Simulation summary

Mg2CaBN3 (P63/mmc), ε_biax = -0.5% in the (0001) plane by vdW-DF-cx => density of states within about 0.4 eV of the Fermi level 0.185 states/eV per atom
V4MoAl (P4/mmm) by optB86b-vdW => density of states within about 0.4 eV of the Fermi level 0.991 states/eV per atom
Y2MnRu3Si4 (C222) by DFT (r2SCAN) => density of states within about 0.4 eV of the Fermi level 0.491 states/eV per atom, spin polarisation near the Fermi level -9.09 %, highest zone-centre vibration of the computed cell 407.6 cm⁻¹, largest spin moment on one atom 3.079 μB, energy of mixing from YMn2Si2 and YRu2Si2 in the I4/mmm structure 8.798 meV/atom
ScTaTiFe3 (I4/mmm) by EV93 => density of states within about 0.4 eV of the Fermi level 0.575 states/eV per atom
Ru3ZrSi2 (P-3m1) by MS2 => density of states within about 0.4 eV of the Fermi level 0.153 states/eV per atom
MgMoSe4 (P2/c) by DFT (PBEsol) => density of states within about 0.4 eV of the Fermi level 0.468 states/eV per atom, shear modulus (Hill average) 14.76 GPa, Young's modulus (Hill average) 40.49 GPa, Poisson's ratio (Hill average) 0.372, longitudinal speed of sound in a polycrystal 3.699 km/s, transverse speed of sound in a polycrystal 1.669 km/s
ScIrRhGa (I-4m2) by hybrid DFT (HSE06) => density of states within about 0.4 eV of the Fermi level 0.138 states/eV per atom
Mo3WN4 (P-6m2) by DFT (LDA) => density of states within about 0.4 eV of the Fermi level 0.531 states/eV per atom
silver(II) sulfate (P-1), ε_biax = +3% in the (010) plane by TM => density of states within about 0.4 eV of the Fermi level 0.316 states/eV per atom
ZrTa3Si2Ge2Te4 (Fmm2) by DFT (LDA) => density of states within about 0.4 eV of the Fermi level 0.418 states/eV per atom, energy of mixing from ZrTa3Si4Te4 and ZrTa3Ge4Te4 in the I4mm structure 5.939 meV/atom
La3SnO (Pm-3m) by BEEF-vdW => density of states within about 0.4 eV of the Fermi level 1.057 states/eV per atom
Zr3Ir6Fe2Co (C2/m) by hybrid DFT (HSE06) (remark: doubtful: the cell isn't fully relaxed) => density of states within about 0.4 eV of the Fermi level 0.287 states/eV per atom, spin polarisation near the Fermi level -57.22 %, largest spin moment on one atom 3.588 μB, energy of mixing from ZrIr2Co and ZrIr2Fe in the P4/mmm structure -93.84 meV/atom